DFT results

Calculations on the band of the twist of CH2 bonded to C and Ru (mixed with the rock of CH2 bonded to C and Ru; 2 modes per cell) at the reacting site after the step O-H* + Ru(EtCp)(dmpd) → O-Ru(dmpd)* + EtCpH (dmpd = 2,4-dimethylpentadienyl) on hydroxylated α-cristobalite SiO2(101) (single silanols, 4.9 OH/nm²) (lateral cell size 1.6 nm²) with r2SCAN+rVV10 (remark: the product may have lower forms) yield a band composition (share of the assigned motion) of 48 %.